Simulation summary

compound	space group	case	theory	remark	result
gallium nitride	-	B–Ga defect pair (B_Ga–Ga_i), charge +1, Cs symmetry, local vibrational mode: the highest of 2, mainly a stretch of N-B	r²SCAN	-	wave number within the harmonic approximation 1804 1/cm; ω_harm (defect B: ¹¹B → ¹⁰B) 1859 1/cm; harmonic frequency ω with nitrogen-15 substituted for one nitrogen-14 atom at a distance of 1.27 Å from the defect's boron 1781 1/cm
second intermediate in the aqueous cleavage of the Si-Si bond of SiF2-Si on an edge of a ten-atom cage cut from silicon and capped with H, as on a (100) face (a cluster model of silicon) by F⁻ with NH4⁺	-	3 further explicit waters, etchant at 1 mol/L, its parts already together, associative path; at this point: with the bond broken and a new group on the center	ωB97M-V/SMD//B3LYP-D4	-	intrinsic atomic orbital partial charge on the central silicon atom 1.68 e; intrinsic atomic orbital (IAO) charge of the departing silicon -0.43 e
excess W atom in non-crystalline GeSe	-	charge +4, Fermi level at the gap centre, ⟨lowest-energy site⟩ averaged over the simulation cells	r²SCAN	not checked against measurements; a learned potential made the glass	solution energy relative to bulk W 2.63 eV; E_sol vs. isolated W atom -5.29 eV
amorphous indium gallium zinc oxide with an atomic ratio of In:Ga:Zn = 1:1:4	-	O atom (neighbours Ga at 1.87 Å (which has 4 O), Zn at 1.94 Å (4 O), In at 2.13 Å (5 O); 2.86 Å from the defect) at an O vacancy (charge +2; the missing O was bonded to 1 In and 2 Zn; nearest metals Zn at 1.9 Å, Zn at 2.2 Å, Zn at 2.6 Å, In at 3.0 Å and In at 3.4 Å)	r2SCAN ΔSCF	not checked against measurements; a learned potential made the glass; without the cell's charged background, about 0.2 eV higher per unit of positive charge	O 1s XPS binding energy shift vs. the mean over O atoms in the defect-free film -0.29 eV
hydroxylated rutile SnO2 (110) surface with terminal and bridging OH densities of 4.7 and 4.7 nm⁻² respectively	-	reaction O-H* + SnMe(NMe2)3 → O-Sn(NMe2)3* + CH4 (first ligand exchange), surface cell area 1.29 nm²	RPBE//r2SCAN+rVV10	not checked against measurements; other bonds change too; sensitive to the slab's thickness	reaction energy with both reactants and products at infinite separation -0.13 eV; ΔE_rxn from the separated reactants to the adsorbed products, prior to desorption 0.03 eV; product desorption energy -0.16 eV
amorphous In-Ga-Zn oxide (In:Ga:Zn = 1:1:2)	-	O atom (bonded to 1 In, 1 Ga and 2 Zn; 2.59 Å from the defect) at interstitial H (charge +1; as a hydroxyl; nearest metals Zn at 2.4 Å, In at 2.6 Å, In at 2.7 Å, Zn at 2.9 Å and Zn at 3.0 Å)	LAK on r2SCAN geometries	such values missed their lab check; a learned potential made the glass	¹⁷O quadrupole coupling constant (C_Q) 1.81 MHz
trigonal Cu2Al3	P-3m1, trigonal	free-standing 1.84 nm thick (10-10) film, 16-atomic-layer slab, Al termination on both surfaces, 300 K, current ∥ [1-210]	r²SCAN	not checked against measurements	ballistic conductance per unit width at E − E_F = -0.2 eV 13.2 G₀/nm; ballistic conductance per unit width at E − E_F = -0.1 eV 13.5 G₀/nm; ballistic conductance per unit width at E − E_F = +0.1 eV 14.3 G₀/nm; ballistic conductance per unit width at E − E_F = +0.2 eV 13.7 G₀/nm
bare TiSi2 (001) substrate (C54 phase)	-	Si atom (bonded to H, and to 2 Si and 2 Ti of the surface) of intact adsorbed SiH3, surface coverage 0.64 nm⁻²	r2SCAN on r2SCAN+rVV10 geometries	the thin slab distorts; the surface is metastable, as it has a lower form	Bader charge on Si in the ground state 1.32 e; net Bader charge of the core-ionized silicon atom, core-hole charge included -0.11 e; Bader electrons gained by the adsorbate upon core-hole creation (overestimates the charge transfer) 2.09
4H-SiC	P63mc	vanadium (V, which isn't a vacancy) on Si's site next to interstitial H, 4H polytype, charge -2, spin 1, on the quasi-cubic site of Si, about Cs symmetry, nucleus: Si with 4 C at 1.82 to 1.90 Å, 3.11 Å from the atom with the most spin, mean of 2 alike	PBEsol on HSE06 geometries	-	net spin within the atom's Voronoi cell 0.014 electrons
chlorine at the coincidence interface joining Ru(0001) to β-Si3N4(0001)	-	one solute atom per 1.58 nm², with Si3N4 strained 2.6% and 2.6% to fit a 25:3 surface-cell match at 30° rotation	r²SCAN	this method missed its lab check; an idealized interface, with no sites tried inside the Si3N4; the fracture surfaces are metastable	ΔW_sep per solute atom (Rice-Wang), solute on the Ru fracture surface, negative for embrittlement -3.04 eV
Ru(acac)2(CO)2 adsorbed on Ru(10-15) precovered with 5.9 CO per nm²	-	1.69 nm² cell, acac: acetylacetonate	RPBE//rev-vdW-DF2	the same calculation in rev-vdW-DF2 missed its lab check on clean surfaces	energy of adsorption (negative = exothermic) 2.07 eV
antipolar orthorhombic (Pbca) HfO2 with N on 3.12% of the anion sites and H on 3.12% of the anion sites	-	Hf32O60N2H2 cell at its equilibrium lattice parameters	r2SCAN+rVV10	not checked against measurements	ΔE relative to the polar Pca2_1 phase -19.4 meV per formula unit
gas-phase ion-pair formation e⁻ + Zr(OMe)4(NHMe2) → Zr(OMe)3(NHMe2)⁺ + OCH3⁻ + e⁻	-	-	ωB97M-V//ωB97X-D3(BJ)	not checked against measurements	thermodynamic threshold energy at 0 K 7.50 eV
a single Ag adatom on Fe(100)	-	-	RPBE	-	adatom–Fe bond length (shortest) at the most stable site 2.75 Å; perpendicular height over the clean surface's highest atom, in the most favorable site 1.99 Å; Bader charge at the preferred adsorption site -0.28 e; absolute Hirshfeld spin moment of the adatom at its most stable site 0.09 Bohr magnetons
a-InZnO (In:Zn = 1:5)	-	Zn atom (bonded to 4 O at 1.92 to 2.07 Å), undefected host, quenched structure no. 4	r²SCAN	such values missed their lab check; a learned potential made the glass	nuclear quadrupole coupling constant C_Q of ⁶⁷Zn 16.3 MHz; EFG asymmetry parameter η 0.35
single F atom interacting with a perfect free-standing monolayer of 1H-MoS2	-	as landed	r2SCAN+rVV10	-	harmonic frequency of the adsorbate's highest mode (frozen substrate) 303 1/cm; 2nd highest harmonic normal-mode frequency of the guest with all host atoms fixed 106 1/cm
interstitial H in amorphous In2O3 (in cells of 150 atoms)	-	150-atom sample no. 5	r²SCAN	a learned potential made the glass; not checked against measurements; the RPA puts such levels lower in energy; the trap may ionise in a larger cell	energy separation E_C − E_T for the +1/-1 transition between the lowest-energy sites of the two charge states -1.58 eV
gallium arsenide	-	Li replacing Ga, charge -2, Td symmetry, local vibrational mode: the only one, 3-fold degenerate	PBEsol at r2SCAN's lattice	-	vibrational wavenumber in the harmonic approximation using a cell with 64 sites and a single k point 449 1/cm
O vacancy with added F near the interface of Al2O3 on In0.5Ga0.5As(001) terminated by As	-	5.2 Å from the upper As-terminated (001) face of In0.5Ga0.5As, interface 1, into amorphous Al2O3	r²SCAN	one site in one model; a lower structure may be missing; not checked against measurements	final-minus-initial energy of the passivation reaction, exchanging atoms with molecular F2, at E_F = E_v + E_g/2 of In0.5Ga0.5As -5.53 eV; passivation reaction energy (negative if exothermic) from HF, releasing 1/2 H2, Fermi level at mid-gap of In0.5Ga0.5As -2.71 eV
germanium	-	Co substitutional, at the measured lattice, charge -1, spin 1, about C3v symmetry, nucleus: Ge with 4 Ge at 2.44 to 2.45 Å, 6.18 Å from the atom with the most spin, mean of 6 alike	HSE06	sensitive to the k-mesh	net spin within the atom's Voronoi cell 0.009 electrons; PAW-sphere s spin population of the atom 0.003 electrons; integrated p spin density inside the atomic PAW sphere 0.003 electrons
isolated slab with 8 metal-atom layers built from bulk ferroelectric Pca21 HfO2 in the (110) orientation	-	polar axis: c, adsorbate: O as peroxide, atoms added per face per cell: 1, cell area: 36 Å²	r2SCAN+rVV10	not checked against measurements	mean QTAIM charge of the cations in cation plane 1 from the surface (top and bottom averaged) 2.62 e; mean QTAIM charge of the cations in cation plane 2 from the surface (top and bottom averaged) 2.65 e; mean QTAIM charge of the cations in cation plane 3 from the surface (top and bottom averaged) 2.66 e; mean QTAIM charge of the cations in cation plane 4 from the surface (top and bottom averaged) 2.66 e
Ta(NH2)Cp(CO)2 adsorbed on N-terminated ε-TaN(10-11)	-	-	optB88-vdW//rev-vdW-DF2	the same calculation in rev-vdW-DF2 missed its lab check	formation energy with Ta(s), CH4(g), H2O(g), NH3(g) and H2(g) as reference species 3.36 eV
bulk ZnTe (F-43m) in which As substitutes for 6.25% of the Te (N_As = 1.1×10²¹ cm⁻³)	-	periodic dopant array, charge state q = 0, cell fixed to the undoped r2SCAN+rVV10 lattice, no SOC	TASK on r2SCAN geometries	not checked against measurements	valence-band shift ΔE_v relative to the undoped crystal, aligned at the host cores 0.130 eV; unfolded weight at the valence band edge E_v 96 %; arsenic character of the valence band edge 7.0 %; ΔE_C on doping (host-core aligned) 0.039 eV; spectral weight retained by the conduction band edge 99 %; As contribution to the conduction band minimum 3.4 %
the aqueous cleavage of the Si-N bond of Si(NHSiH3)2(NH2)-NHSiH3 (a cluster model of silicon nitride) by H2F3⁻	-	3 further explicit waters, etchant at 1 mol/L, associative path	ωB97M-V/SMD//B3LYP-D4	this method missed its lab check	ΔG_RC relative to isolated reactants (T = 25 °C) -6.7 kJ mol⁻¹; Gibbs energy of activation Δ‡G for TS1 measured from the isolated reactants (formation of the Si-F bond, 25 °C) 22.5 kJ mol⁻¹; G(first intermediate, adduct) − G(separated reactants) at 25 °C -45.7 kJ mol⁻¹; ΔG(TS2, 2 H transfers) vs. separated reactants at 25 °C -7.4 kJ mol⁻¹; ΔG of the second intermediate vs. separated reactants (adduct, 25 °C) -26.8 kJ mol⁻¹; ΔG(separated reactants → adduct IM3) at 25 °C -26.6 kJ mol⁻¹
a-GaZnO (Ga:Zn = 1:1)	-	O atom (bonded to 2 Ga and 1 Zn; 3.14 Å from the defect) at interstitial H (charge +1; as a hydroxyl; nearest metals Zn at 2.5 Å, Ga at 2.5 Å, Ga at 2.5 Å, Ga at 2.6 Å and Zn at 2.8 Å)	LAK on r2SCAN geometries	such values missed their lab check; a learned potential made the glass; includes a lasting rearrangement of the glass	¹⁷O quadrupole coupling constant (C_Q) 4.77 MHz
O vacancy close to the o-Hf0.5Zr0.5O2(100)/a-Al2O3 heterointerface	-	site with 2 Al, 1 Hf and 1 Zr neighbors in amorphous Al2O3, 0.1 Å away from interface 2	HSE06	one site in one model; this method missed its lab check	Fermi-contact term A_iso for Zr-91, atom of highest spin density, q = -1 34.3 MHz
oxygen vacancy near the a-La2O3/a-SiO2 interface	-	1.8 Å into the amorphous La2O3 from interface 1, total charge 0, reaction: the O vacancy + H2 → 2 H on its cations	r²SCAN	one path at one site in one model; the top is that of the reactants' approach, before the bond breaks; the products have a lower arrangement; a lower spin state wasn't relaxed; not checked against measurements	energy of the transition state relative to the final state 2.47 eV
amorphous indium gallium zinc oxide with an atomic ratio of In:Ga:Zn = 2:1:3	-	O atom (bonded to 1 In and 3 Zn; 2.91 Å from the defect) at an O vacancy holding one H (charge +1; as H on metal; the missing O was bonded to 3 In and 1 Zn; nearest metals In at 2.0 Å, Zn at 2.3 Å, In at 2.4 Å, In at 2.5 Å and Zn at 2.8 Å)	LAK on r2SCAN geometries	such values missed their lab check; a learned potential made the glass	¹⁷O quadrupole coupling constant (C_Q) 2.49 MHz
diffusion of the Si self-interstitial along the coincidence interface of Si-terminated CoSi2(111) with Ru(0001)	-	7:13 surface cells in registry, relative rotation 5.2°, ruthenium strained by 2% and 2%	GGA-PBEsol	the same calculation in r2SCAN missed its lab check; an idealized interface; metastable, as the host can rebuild around the defect; the defect's lowest form includes an antisite, and might come apart	E_seg relative to the same defect in bulk CoSi2 (negative = bound) -1.46 eV
monoclinic zirconium dioxide	-	Te replacing O, charge -1, spin 1/2, on the O site with 3 Zr at a mean 2.09 Å, about C1 symmetry, nucleus: Zr with 7 O at 2.06 to 2.26 Å, 3.22 Å from the atom with the most spin	HSE06	-	net spin within the atom's Voronoi cell 0.043 electrons; PAW-sphere s spin population of the atom 0.003 electrons; N_d↑ − N_d↓ in the atom's PAW sphere 0.033 electrons; f-projected spin magnetization within the atom's PAW sphere 0.001 electrons
AlH2(N(CH3)3) adsorbed on Al/Cu-terminated θ-CuAl2(101)	-	-	rev-vdW-DF2	-	sum of net atomic Bader charges over the adsorbate -0.09 e; work-function difference between the surface with and without the adsorbate, one adsorbate per 1.41 nm² -1.29 eV; maximum harmonic vibrational wavenumber of the adsorbate 3046 1/cm
amorphous indium gallium zinc oxide with an atomic ratio of In:Ga:Zn = 3:1:1	-	O atom (bonded to 3 In and 1 Ga; 3.06 Å from the defect) at an O vacancy (charge 0; the missing O was bonded to 3 In; nearest metals In at 1.7 Å, In at 1.9 Å, In at 2.0 Å, In at 3.6 Å and Zn at 3.7 Å)	r²SCAN	not checked against measurements; a learned potential made the glass; with the core hole its sign may differ	initial-state O 1s core-level binding energy shift relative to the O average in the defect-free film 0.41 eV; initial-state O 1s core-level binding energy shift relative to the same atom in the defect-free structure 0.15 eV